Calculated properties

Within r2SCAN+rVV10, SrCaTeSe (space group R3m) is found to have a volume per atom of 31.1 Å³ per atom.
In3GaS6 (space group I4_1/amd) was studied in r2SCAN+rVV10, where its net magnetization equals 0.00 μB/atom.
La2Sn2O7 (space group Fd-3m) was studied in G₀W₀@r2SCAN (with r2SCAN's spin-orbit coupling added), where its calculated minimum direct band gap (G0W0+SOC) equals 4.90 eV and its calculated energy difference between the lowest direct and fundamental quasiparticle gaps (G₀W₀ including spin–orbit coupling) equals 0.00 eV.
CuTcO4 (space group C2/m) was studied in DFT-r2SCAN, where its proportion of the equilibrium particle surface occupied by the dominant facet type equals 83 %, its ECS flatness equals 1.06, its elongation of the equilibrium crystal shape equals 2.57 and its formation energy at a particle size of 5 nm equals -1.245 eV/atom.
Ti3GaAlC2 (space group R3m) was studied in DFT-r2SCAN, where its volume per atom equals 13.0 Å³ per atom.
Li2PbGeS4 (space group I-42m) (temperature: 300) was studied in PET-MAD, anharmonic (SCPH), static frequency at 300 K, on a structure that the potential relaxed and DFT didn't, where its static frequency of the lowest Γ-point optical phonon at 300 K from SCPH with a machine-learned potential equals 35 cm-1.
Within DFT-r2SCAN, MgTi3Zn2Ga10 (space group P4/mmm) is found to have a D_calc of 6.67 g/cm³, an energy above the lowest-energy combination of other phases of 65 meV per atom, an atomization energy per atom of 3.21 eV/atom and a total density of states (TDOS) at E_F of 0.33 per eV per atom.
NaGd2Os5Si5 (space group P4/nmm) was studied in DFT-r2SCAN, where its shear modulus equals 63 GPa and its elastic modulus equals 160 GPa.
Within r2SCAN+U+rVV10, a (01-12) slab of NaFe(CO3)(SeO3) (space group R3) is found to have a surface energy γ of 0.48 J/m².
Within RPBE, FeSi-type CoSi (slab: large) is found to have a RPBE ΔE_ads(*H) of -0.06 eV, a RPBE ΔE_ads(*S) of -0.98 eV and a ΔE_H* − ΔE_S* (RPBE) of 0.91 eV.
Within r2SCAN+rVV10, LiPtSc6I12(4-3-11) surface (space group R-3) (remark: may be polar) is found to have a surface energy γ of 0.30 J/m².
Within DFT-HSE06, a neutral O vacancy in GaAlO3 (space group R3c) is found to have a net magnetic moment of the vacancy supercell relative to the pristine supercell of 0.00 μB.
Within DFT-r2SCAN, TaW3 (space group Cmcm) is found to have a volume per atom of 16.3 Å³ per atom.
Within the study of adsorption in HSE06 (starting from r2SCAN's structures), Ge10Si7(0001) surface (space group R-3m) (slab: large) is found to have an adsorption energy E_ads of H at the HSE06 level of -0.24 eV.
Within r2SCAN+rVV10, ZrTiTe4 (space group P2/m) is found to have a volume per atom of 29.1 Å³ per atom.
Within DFT-r2SCAN, TmCuZn2O4 (space group P-3m1) is found to have a volume per atom of 13.1 Å³ per atom.